{"compound": "tetragonal copper gallium diselenide (101)/monoclinic lanthanum oxyorthosilicate (100) interface", "method": "r2SCAN+rVV10", "work per unit area to separate the interface into two free surfaces [J m-2]": 0.627, "minimum interfacial distance [Å]": 1.94, "dipole potential step across the interface [eV]": 1.37}
{"compound": "tetragonal titanium diantimonide (101)/orthorhombic magnesium germanium nitride (010) interface", "method": "r2SCAN+rVV10", "remark": "this method failed a lab check: work of separation", "work per unit area to separate the interface into two free surfaces [J m-2]": 1.50}